* Zr2Ti2Te3Se5, sheet: DFT-PBEsol mixing energy relative to isostructural ZrTiSe₄ and ZrTiTe₄ sheets 5.036 meV/atom
* ZrTiTe3Se, sheet: DFT (LDA) mixing energy relative to isostructural ZrTiSe₄ and ZrTiTe₄ sheets 4.674 meV/atom